r2SCAN predicts that Ca3Cl8Na2 [No. 166] has a bulk modulus K of 20 GPa.